DFT results

Crystal; System; Functional; Remark; Isotropic component of the ¹⁷⁷Hf hyperfine tensor [MHz]; ¹⁷⁷Hf anisotropic hyperfine parameter b (A∥ = a + 2b) [MHz]
m-hafnium(IV) oxide; defect pair of Y substituting for Hf and Al substituting for Hf, charge -1, spin 1/2, about C1 symmetry, nucleus: Hf with 7 O at 2.07 to 2.21 Å, 3.17 Å from the atom with the most spin; HSE06 hybrid DFT; "this charge is never the stable one; the isotropic part lacks core polarization"; -8.55; -0.38